Calculated properties

We ran DFT (PBEsol) on ferroelectric orthorhombic (Pca2_1) Hf0.5Zr0.5O2 with 3.12% uncompensated oxygen vacancies (per O site) ((111) film, biaxial strain ε = 0%, one quasi-random cation arrangement in a Hf16Zr16O62 cell) (remark: not checked against measurements) and found that its a-axis lattice constant is 5.239 Å, its b-axis length is 5.040 Å and its c-axis length is 5.034 Å.
We ran r2SCAN+rVV10//rev-vdW-DF2 on one more NH adsorbate on a Mo(110) slab preloaded with 7.1 NH per nm² (surface cell area 1.12 nm²) (remark: the same calculation in rev-vdW-DF2 missed its lab check on clean surfaces; the layer rearranges into a higher form than its reference, and a lower one may exist; the layer has a lower arrangement that the search missed; the search may have missed a lower arrangement of the layer) and found that its formation energy (reference species: NH3(g), H2(g)) is -1.04 eV and its ΔE_ads relative to the clean surface (positive = weaker adsorption) is 0.47 eV.
We ran r2SCAN+rVV10 with HSE06 band edges on manganese at an interstitial site (Mn_i) in 2H-molybdenum disulphide in #194 (under the most favourable growth conditions for the dopant, Δμ_Mn = -0.84 eV relative to the elemental phase) (remark: not converged with the cell's size; a lower state may be missing; not checked against measurements) and found that its E_form at the VBM (q = -2) is 5.22 eV.
We ran rev-vdW-DF2 on a (103) slab of niobium trialuminide (NbAl3) in #139 (outer planes as cut: Nb/Al/Al/Al at depths of 0.0/0.6/1.2/1.7 Å, axes: 3.8 × 3.8 × 8.6 Å) (remark: not checked against measurements) and found that its surface energy σ (at mid-range chemical potentials) is 3.0 J m-2, its surface energy σ (Al-poor limit) is 2.7 J m-2 and its surface energy σ (Al-rich limit) is 3.2 J m-2.
When a surface Ru atom (bonded to 9 Ru, and to S of the adsorbate; level with the adsorbate-free surface's top heavy atom; one of 2 alike) beside intact adsorbed SF4 on bare Ru(0001) (coverage 0.99 per nm²) is calculated with r2SCAN on r2SCAN+rVV10 geometries (remark: at best metastable, as a reacted form is lower), the Bader effective charge of ruthenium in the ground state is 0.03 e and the final-state Bader charge of Ru, including the core-hole charge is -0.27 e.
When SiMe2Cl2 adsorbed on α-cristobalite SiO2(101) with 4.9 single silanols per nm² (molecular adsorption, coverage 0.61 nm⁻²) is calculated with r2SCAN+rVV10, the O-H(surf)···Cl hydrogen bond length (shortest, H···Cl) is 2.31 Å and the largest change in Si–Cl bond distance upon adsorption is 0.047 Å.
When the reaction OH* + aniline → NHPh* + H2O (surface group's replacement) on hydroxylated monoclinic ZrO2(-111), with 4.5 bridging OH per nm² (1.33 nm² cell) is calculated with HSE06-D3(BJ)//r2SCAN+rVV10 (remark: not checked against measurements), the adsorption energy before reaction (negative if bound) is -1.57 eV.
We ran DFT (r2SCAN) on arsenic at the hafnium position (AsHf) in monoclinic hafnia (M_tot = 0 μ_B at q = +1, M_tot = 1 μ_B at q = 0) (remark: one charge is never the lowest (negative U); the host also self-traps holes; such energies were too low in their lab check) and found that its vertical photoluminescence energy for hole capture at charge 0 is 0.19 eV and its vertical photoionization energy for hole emission from charge state +1 is 3.95 eV.
When the gas-phase dissociative electron attachment e⁻ + MoCp(allyl)(CO) → Mo(allyl)(CO)⁻ + Cp is calculated with PBE0-D3(BJ)//ωB97X-D3(BJ) (remark: not checked against measurements; a ground state's spin is unsure), the thermodynamic energy threshold E_thr at 0 K is 3.49 eV.
When the gas-phase dissociative electron attachment e⁻ + Mn(MeCp)(CO)2 → Mn(MeCp)(CO)⁻ + CO is calculated with PBE0-D3(BJ)//ωB97X-D3(BJ) (remark: not checked against measurements; a ground state's spin is unsure), the thermodynamic energy threshold E_thr at 0 K is 0.54 eV.
When the reaction [C4H12NSi]H* + MoCl5 → [C4H12NSi]MoCl4* + HCl at a full inhibitor layer of bis(dimethylamino)dimethylsilane (bound by SiMe2(NMe2)2 + 2 H* → SiC4H13N* + C2H7N; 2.0 per nm²) on a-WO3 with 4.1 OH/nm² (W native oxide model) (1.46 nm² supercell) is calculated with optB88-vdW//r2SCAN+rVV10 (remark: not checked against measurements; a product has no bond to the surface, and might desorb; one patch of a glass that a learned potential made; other bonds change too; the reference layer relaxed to a lower form), the energy of the adsorbed products relative to the separated reactants is -1.25 eV and the E(separated products) − E(separated reactants) is -0.76 eV.
When an N vacancy near the interface of Si3N4 on the polar faces of Al0.25Ga0.75N (4.0 Å into the amorphous Si3N4 from interface 2, the N face, (000-1), of Al0.25Ga0.75N against Si3N4, at a site bonded to 3 Si) is calculated with TASK (remark: one site in one model; a metastable level in HSE06; not converged with the cell's size; the same calculation in HSE06 missed its lab check), the Et − Ev (+3/+2), Al0.25Ga0.75N is 2.01 eV.
We ran RPBE//rev-vdW-DF2 on the reaction Mo(N(CH3)2)2* → Mo(CH3NCH2)(N(CH3)2)* + H* on Si-terminated tetragonal MoSi2(112) (remark: this method puts whole depositions too far uphill) and found that its ΔE_rxn (species adsorbed separately) is 0.17 eV.
When gaseous TaOF3 (name: trifluorooxotantalum) is calculated with B2GP-PLYP-D3(BJ)//ωB97X-D3(BJ) (remark: not checked against measurements), the vertical ionization energy is 12.99 eV, the adiabatic ionization energy (AIE) is 12.06 eV, the EA (adiabatic) is 0.87 eV and the vertical electron detachment energy of the anion is 2.19 eV.
When 2H-phase MoSe2 (P63/mmc) with 12.5% substitution of Ta for Mo (dopant density 2.0×10²¹ cm⁻³) (bulk layered host at its undoped r2SCAN+rVV10 lattice constants, regularly spaced neutral dopants, without spin-orbit effects) is calculated with r2SCAN on r2SCAN+rVV10 geometries (remark: the same calculation in HSE06 missed its lab check), the computed bandgap shift upon doping, measured between the host-like band edges is -0.081 eV.
When the reaction SiH(NMe2)3 → SiH(NMe2)2* + NMe2* (SiH(NMe2)3 = tris(dimethylamino)silane) on clean (111) surface of copper (0.88 nm² supercell) is calculated with RPBE//r2SCAN+rVV10 (remark: not checked against measurements), the energy of the adsorbed products relative to the separated reactants is 1.88 eV.